Calculated properties

formula; space group; system; theory; calculated band gap [eV]; experiment
ordered BCl₁.₅I₁.₅; #174; at 1.5 GPa; HSE06+D3; 3.44; -
BeZnTe₂; #115; +1.5% uniaxial strain along [001]; HSE; 2.47; -
Sc₂ZnGeN₄; #82; +2.4% biaxial strain in the (110) plane; HSE; 3.83; -
BeHg₃S₂Se₂; #42; -; GGA-PBEsol; 0.16; -
Ga₂Se₃; #9; on the lattice of Ga2S3; LDA; 0.87; unstrained Ga2Se3 (β, Cc): band gap 2.04 eV (77 K, indirect, electroabsorption)
Y₃SiC; #221; on the lattice of Sc3SiC; AM05; 0.00; -
Hf2AlO; P63/mmc; on the lattice of Ti2AlO; WC; 0.00; -
InGaS₂Te; #9; -; r2SCAN+D3(BJ); 2.12; -